When HfO₂:(Ta,N) in the polar Pca2₁ phase, 12.5% cation-site Ta and 6.25% anion-site N (no applied stress, one quasirandom Hf₂₈Ta₄O₆₀N₄ supercell, single-domain homogeneous reversal, Pbcm-mediated, O crossing from one side of the cation planes to the other) is calculated with HSE06 on r2SCAN+rVV10 geometries, the computed band gap (at the transition state) is 4.5 eV.
When gaseous SiFI3⁻ (doublet, anion of: fluorotriiodosilane) is calculated with ωB97X-D3(BJ), the minimum stockholder (Hirshfeld) spin population at an individual I atom is 0.12 and the most positive spin population of an individual iodine atom from Hirshfeld analysis is 0.26.
We ran transition-state theory on ωB97M-V//r2SCAN+rVV10 on the reaction O-[C5H15N2Si]* + Ru(EtCp)2 → O-Ru(EtCp)* + [C5H15N2Si]EtCp (Ru(EtCp)2 = bis(ethylcyclopentadienyl)ruthenium) at a full inhibitor layer of tris(dimethylamino)(methyl)silane (bound by SiMe(NMe2)3 + H* → SiC5H15N2* + C2H7N; 1.4 per nm²), less one molecule per cell, on amorphous SiO₂ with 4.1 OH/nm² (A = 1.45 nm², P = 10 Pa) (remark: not checked against measurements; from a constrained structure, not a true saddle; one patch of a glass that a learned potential made; the slab has a lower form; with estimated vibrations) and found that its common logarithm of the forward reaction rate coefficient (per second, from the adsorbed state) at 250 °C is -39.1.
We ran RPBE at r2SCAN's lattice on the B-S pair (B_Si–S_Si) in elemental silicon (C3v-symmetric defect, net charge 0) and found that its ⟨d(B–Si)⟩ (defect B, 3 neighbors, 64-site cell, 1 k-point) is 2.027 angstrom and its ⟨d(S–Si)⟩ (defect S, 3 neighbors, 64-site cell, 1 k-point) is 2.353 angstrom.
When gaseous Co(acac)3 (name: tris(acetylacetonato)cobalt) is calculated with ωB97X-D3(BJ), the distance from central Co to ligand O is 1.883 angstrom, the smallest ∠(O–Co–O) is 88 ° and the θ_max(O–Co–O) is 174 °.
When Cl diffusion along the Σ3 (112)[1-10] symmetric tilt grain boundary in bcc Mo is calculated with RPBE (remark: the same calculation in r2SCAN missed its lab check), the energy barrier for Cl interstitial or interstitialcy migration along [11̄0] is 1.06 eV and the energy barrier for Cl interstitial or interstitialcy migration along [111̄] is 1.07 eV.
We ran HSE06 on r2SCAN geometries on a Ga atom (bonded to 4 O; 3.09 Å from the defect) at interstitial H (charge -1; as H on metal; nearest metals Zn at 1.6 Å, In at 2.1 Å, Ga at 2.4 Å, Ga at 3.1 Å and Ga at 3.2 Å) in amorphous In-Ga-Zn-O (In:Ga:Zn = 1:3:2) (remark: such values missed their lab check; a learned potential made the glass; usually not the lowest form at this charge; includes a lasting rearrangement of the glass) and found that its ⁷¹Ga NMR quadrupolar coupling parameter C_Q is 13.0 MHz.
We ran r2SCAN+rVV10 on a top Ti atom (originally bonded to 5 O) carrying 4 acac (the surface has 4 H on its O atoms) on clean anatase TiO₂(101) (1.55 nm² surface cell) (remark: crowded by its periodic images) and found that its QTAIM charge of the Ti atom is 2.37 e, its total ligand charge by Bader partitioning is -2.48 e, its outward displacement Δz of the titanium atom is 2.82 angstrom, its shortest titanium–surface bond length is 1.77 angstrom and its CN of Ti to the surface (remaining bonds, excluding ligands) is 1.
When an adlayer of RhCp on Rh(111) (surface cell area 1.01 nm²) is calculated with rev-vdW-DF2, the eΦ at an adsorbate coverage of 1.0 per nm² is 4.43 eV, the layer-averaged Bader charge of the adsorbates at a surface density of 1.0 nm⁻² is 0.26 e, the eΦ at an adsorbate coverage of 2.0 per nm² is 3.94 eV, the layer-averaged Bader charge of the adsorbates at a surface density of 2.0 nm⁻² is 0.15 e, the eΦ at an adsorbate coverage of 3.0 per nm² is 3.56 eV and the layer-averaged Bader charge of the adsorbates at a surface density of 3.0 nm⁻² is 0.08 e.
We ran r2SCAN+rVV10 on r2SCAN geometries on an extra Bi atom in organosilicate glass (SiCOH), CH₂ bridge fraction 25% (q = +2 e, Fermi level in mid-gap, arithmetic mean over the global-minimum sites of the cells) (remark: not checked against measurements; the glass is a bond-switching model) and found that its dissolution energy relative to bulk Bi is 5.10 eV and its solution energy relative to an isolated Bi atom is 2.56 eV.
When the reaction Al(C2H5)2(EtCp)* → Al(C2H5)(EtCp)* + C2H5* on Al/Co-terminated CoAl(110) is calculated with harmonic transition-state theory on rev-vdW-DF2 (remark: this method missed its lab check on barriers), the log10 k_fwd (s⁻¹) at 200 °C is 12.5, the log10 k_fwd (s⁻¹) at 300 °C is 12.5, the log10 k_fwd (s⁻¹) at 400 °C is 12.5 and the log10 of the reactive sticking probability at 300 °C is 0.0.
When the (111) surface plane of AlMo₃ in Pm3̄n, No. 223 (outer planes as cut: Al/Mo3/Al/Mo3 at depths of 0.0/0.7/1.4/2.1 Å) is calculated with r2SCAN+rVV10//rev-vdW-DF2 (remark: not checked against measurements), the surface energy per unit area (at mid-range chemical potentials) is 3.5 J/m².
When an O atom (bonded to 2 In and 1 Zn; to 2 In and 1 Ga without the defect; 1.48 Å from the defect) at interstitial H (charge +1; as a hydroxyl; nearest metals Ga at 2.3 Å, Zn at 2.6 Å, In at 2.8 Å, In at 2.9 Å and In at 3.0 Å) in amorphous InGaZnO₄ (a-InGaZnO₄) is calculated with DFT-r2SCAN (remark: such values missed their lab check; a learned potential made the glass; includes a lasting rearrangement of the glass), the electric quadrupole coupling constant C_Q of the O-17 nucleus is 4.11 MHz and the EFG asymmetry parameter η is 0.22.
When gaseous V(NH2)2 (name: diamidovanadium) is calculated with binary-encounter-Bethe (BEB) theory on Hartree-Fock orbitals with an ωB97M-V threshold (remark: not checked against measurements; Hartree-Fock's electronic state may differ from DFT's), the 50 eV total electron ionisation (EI) cross-section is 8.75 Å², the 70 eV total electron ionisation (EI) cross-section is 9.30 Å², the 100 eV total electron ionisation (EI) cross-section is 9.18 Å², the 200 eV total electron ionisation (EI) cross-section is 7.53 Å², the 500 eV total electron ionisation (EI) cross-section is 4.57 Å² and the 1000 eV total electron ionisation (EI) cross-section is 2.81 Å².
When substitutional Sn on the Ge site (Sn_Ge) in hexagonal germanium(IV) oxide (μi = μi(pure element) for every species) is calculated with rev-vdW-DF2 with HSE06 band edges (remark: not checked against measurements), the formation energy for EF in the middle of the band gap is 0.79 eV and the equilibrium charge state for a mid-gap Fermi level is 0.00 e.
When the gas-phase dissociative ionization e⁻ + AsH2(iPr) → AsH(iPr)⁺ (rearranged) + H + 2 e⁻ is calculated with ωB97M-V//ωB97X-D3(BJ) (remark: not checked against measurements), the thermodynamic threshold energy at 0 K is 10.80 eV.